DFT results

crystal & symmetry & case & functional & remark & electron work function [eV] & lab value \\
\hline
Al4CoGd2Ge2 & I4/mmm, No. 139 & (001) surface, 9.7 Å thick & vdW-DF2 & - & 2.99 & - \\
NiHfAs2 & P4/nmm & (100) surface, 7.6 Å film & r2SCAN & - & 4.64 & - \\
Zr2AgAl & I4/mmm & (100) surface, 6.4 Å film & PBEsol & - & 3.78 & - \\
La2Sr & I4/mmm, No. 139 & (110) surface, 13.2 Å thick & r²SCAN+SOC & - & 2.65 & - \\
MgRuCoSi & F-43m & (110) surface, 12.3 Å film & PBEsol & - & 4.27 & - \\
Ca2LaN2 & R-3m, No. 166 & (11-20) surface, 5.5 Å thick & r²SCAN+SOC & - & 2.26 & - \\
Sc4Pd2Ag & R-3m & (0001) surface, 22.2 Å film & r2SCAN & - & 2.73 & - \\
Au6CuSn12 & R-3, No. 148 & (10-11) surface, 7.7 Å thick & r²SCAN+rVV10 & - & 4.33 & - \\
Au3Ga6Sr2 & P-62m, No. 189 & (10-10) surface, 6.8 Å thick & r²SCAN+rVV10 & - & 3.41 & - \\
ScZr2N3 & P-3m1 & (10-10) surface, 11.1 Å film & PBEsol & - & 3.99 & - \\
AuInTe3Zr & P2_1/m, No. 11 & (010) surface, 6.1 Å thick & PBEsol & - & 4.68 & - \\
SSb4Sc5 & I4/mmm, No. 139 & (100) surface, 8.1 Å thick & PBEsol & - & 4.02 & - \\
CoGe2In3Sc3 & P-62m, No. 189 & (10-10) surface, 12.1 Å thick & PBEsol & - & 3.71 & - \\
NaCl-type gadolinium bismuthide & - & (001) surface, 15.7 Å thick & r2SCAN & - & 4.02 & - \\
LaRh4Sn6 & I-42m, No. 121 & (001) surface, 14.4 Å thick & mBEEF & - & 4.85 & - \\
AgMgY2 & P4/mmm, No. 123 & (110) surface, 5.2 Å thick & PBEsol & - & 3.66 & - \\
La8Ir3 & R-3 & (0001) surface, 12.2 Å film & r2SCAN & - & 2.52 & - \\
Mo4NbRu2Ti & R-3m, No. 166 & (10-10) surface, 6.4 Å thick & PBEsol & - & 4.08 & - \\
Ga2InSn & P4/nmm, No. 129 & (101) surface, 12.3 Å thick & r2SCAN & - & 4.15 & - \\
gadolinium tritelluride (GdTe3) & - & Br-for-Te substitution (Br_Te) (6-fold site) in a sheet, 1 out of 24 & PBEsol & doubtful & 4.84 & - \\
HgLaPd & P-62m, No. 189 & (10-10) surface, 6.7 Å thick & rev-vdW-DF2 & - & 3.24 & - \\
NbO-type tungsten mononitride & - & (110) surface, 12.5 Å thick & r²SCAN+SOC & - & 3.76 & WN (phase not stated): work function = 5 eV (capacitor top electrode material) \\
In3Rh2Sc3 & P-62m, No. 189 & (10-10) surface, 12.8 Å thick & r²SCAN+SOC & - & 3.49 & - \\
RhSb & - & thin film exposing the (001) face, around 10 angstroms thick, outermost antimony swapped out for arsenic & r2SCAN & - & 4.95 & - \\